First-principles data

Q: What does ωB97X-D3(BJ) give for the transition state of the gas-phase reaction Si(CH3)3(OCH3) + Si(NH2)4 → Si(CH3)3(NHSi(NH2)3) + CH3OH (singlet path; second reactant: a molecular model of an amino group; surface modeled: silicon nitride)?
A: The d(Si–O) of the breaking bond is 2.34 angstrom, the MBO(Si–O) for the breaking bond is 0.31, the d(H–N) of the breaking bond is 1.11 angstrom, the MBO(H–N) for the breaking bond is 0.67, the r_Si–N (forming bond) is 1.86 angstrom and the Mayer's bond order for the nascent silicon-nitrogen bond is 0.80.

Q: What does transition-state theory on ωB97M-V//r2SCAN+rVV10 give for the reaction O-H* + TiCl4 → O-TiCl3* + HCl at a full inhibitor layer of acetic acid (bound by AcOH + OH* → C2H3O2* + H2O; 3.4 per nm²) on a-SiO2 with a surface OH coverage of 4.1 per nm² (cell footprint 1.45 nm², gas pressure set to 10 Pa) (remark: not checked against measurements; one patch of a glass that a learned potential made; the slab has a lower form; with estimated vibrations)?
A: The log10(r_net / s⁻¹) per site at 150 °C, competing reactions neglected is -6.8, the log10(r_net / s⁻¹) per site at 250 °C, competing reactions neglected is -5.7 and the log10(r_net / s⁻¹) per site at 350 °C, competing reactions neglected is -4.8.

Q: What does rev-vdW-DF2 give for Al(Me-amd)(CH3)2* dissociation into Al(Me-amd)(CH3)* and CH3* on Al/Sc-terminated Al3Sc(111) (Me-amd: N,N'-dimethylacetamidinate) (remark: this method missed its lab check)?
A: The forward activation barrier from the adsorbed reactant is 0.56 eV and the transition-state energy relative to the gas-phase reactant is -0.76 eV.

Q: What does ωB97M-V/SMD//B3LYP-D4 with no outer waters give for aqueous-phase [Fe(NH3)6]2+ (octahedral environment, total spin 2)?
A: The intrinsic atomic orbital (IAO) charge of the Fe atom is 1.38 e, the avg. IAO charge per bound NH3 is 0.10 e, the maximum hydrogen IAO charge is 0.325 e and the spin population ρs(Fe) is 3.77.